DFT results

According to PBEsol, fully quasi-harmonic, RhHgPb (No. 127) has a direction-averaged CLTE (PBEsol, full QHA, T = 300 K) of 14.4 ×10⁻⁶ K⁻¹.
At the PBEsol, fully quasi-harmonic level, CsPbBr2Cl (No. 62) shows a direction-averaged CLTE (PBEsol, full QHA, T = 300 K) of 41.3 ×10⁻⁶ K⁻¹.
At the GGA-PBEsol level, YBS3 (No. 33) shows a direction-averaged CLTE (PBEsol, full QHA, T = 300 K) of 10.6 ×10⁻⁶ K⁻¹ and a magnitude ratio of negative to positive mode contributions to the CTE at room temperature (PBEsol) of 2 %.
According to GGA-PBEsol, RhIrO4 (No. 14) has a direction-averaged CLTE (PBEsol, full QHA, T = 300 K) of 3.9 ×10⁻⁶ K⁻¹ and a magnitude ratio of negative to positive mode contributions to the CTE at room temperature (PBEsol) of 4 %.
At the PBEsol, fully quasi-harmonic level, BaZnBr4 (P-421c) shows a direction-averaged CLTE (PBEsol, full QHA, T = 300 K) of 33.1 ×10⁻⁶ K⁻¹.
According to PBEsol, fully quasi-harmonic, SnGe4Te5 (R3m) has a direction-averaged CLTE (PBEsol, full QHA, T = 300 K) of 12.3 ×10⁻⁶ K⁻¹.
According to PBEsol, fully quasi-harmonic, LiSc2CoSi2 (No. 189) has a direction-averaged CLTE (PBEsol, full QHA, T = 300 K) of 11.7 ×10⁻⁶ K⁻¹.
At the GGA-PBEsol level, Pd4Sn7Bi (No. 215) shows a direction-averaged CLTE (PBEsol, full QHA, T = 300 K) of 15.5 ×10⁻⁶ K⁻¹ and a fraction of the positive contribution to thermal expansion canceled by modes with negative Grüneisen parameters at room temperature (PBEsol) of 0.0 %.